First-principles data

## product complex of the gas-phase silylation Rh(EtCp)(CO)2 + SiH4 → Rh(SiH3)(CO)2 + EtCpH, singlet; EtCpH: 1-ethylcyclopentadiene
ωB97M-V//ωB97X-D3(BJ) results
remark: not checked against measurements
ΔH_298 with respect to the isolated reactants: 23.3 kJ/mol

## prereaction complex for the insertion MoO2F2(g) + SiCl2(g) → MoO2(SiCl2F)F(g), in the singlet electronic state
r²SCAN-D4//ωB97X-D3(BJ) results
remark: not checked against measurements
ΔH_298 with respect to the isolated reactants: -62.5 kJ/mol